According to DD-r2SCAN, Al on the Si site neighboring Li at an interstitial site in α-quartz silicon dioxide (ground-state structure at each charge state q) (remark: not checked against measurements) has a V_rel (q = +1, EF = VBM) of 12.4 Å^3 and a relaxation volume in charge state +1 with the Fermi level at the conduction band minimum of 33.1 Å^3.

According to r2SCAN with HSE06 band edges, Ar at an interstitial site in monoclinic Al₇BN₈ [#8] (chemically ordered alloy) (remark: the carriers may be the host's own; a lower state may be missing; the host's gap may be too narrow) has a trap level Et − Ev (1−/0) of 3.83 eV, a trap depth Ec − Et (1−/0) of 1.25 eV, a trap level Et − Ev (2−/1−) of 4.20 eV and a trap depth Ec − Et (2−/1−) of 0.89 eV.